Within TASK, O vacancy with added N near the amorphous HfO2/amorphous In2O3 interface (in the amorphous HfO2, 0.0 Å away from interface 1) (remark: one site in one model; shallow levels aren't counted; the defect moves or rebonds away from this site; includes a wider rearrangement of the stack; a more oxidized form may be more stable; its depth differs with its charge) is found to have a preferred charge state for a Fermi level at the valence band top of amorphous In2O3 of 5 e.